transition-state theory on r²SCAN+rVV10 gives the reaction Ru(EtCp)* + H2 → RuH(EtCp)* + H* (with that H on an atom that held the fragment) on hydroxylated monoclinic ZrO2(-111), with 4.5 bridging OH per nm², carrying the product of O-H* + Ru(EtCp)(dmpd) → O-Ru(EtCp)* + Hdmpd (1.33 nm² cell, gas at 10 Pa) (remark: not checked against measurements; a barrierless path may exist; includes a rearrangement of the surface; the adsorbed and transition states count from slightly different forms of the surface; the product can fall back, so it assumes a further step that takes 1 s; the reference surface relaxed to a lower form; the surface rearranged as it relaxed; with estimated vibrations) a log10 of the net rate per site in s⁻¹ at 150 °C, ignoring competing reactions of -2.8, a log10 of the net rate per site in s⁻¹ at 250 °C, ignoring competing reactions of -4.2, a log10 of the net rate per site in s⁻¹ at 350 °C, ignoring competing reactions of -5.2 and a log10 of the net rate per site in s⁻¹ at 450 °C, ignoring competing reactions of -5.9.